formula & case & theory & remark & C 1s core-level binding energy (CLBE, from the surface's pre-adsorption vacuum level, aligned to one measured peak) [eV] \\
\hline
SiO$_{2}$(101) (α-cristobalite, single SiOH: 4.9 nm⁻²) & C atom (in a molecule with no bond to the surface; bonded to H and 2 C) of intact adsorbed acetylacetone (enol), θ = 0.61 nm⁻² & PBEsol ΔSCF on r²SCAN+rVV10 geometries & its lab check passed, but had no case like this & 290.38 \\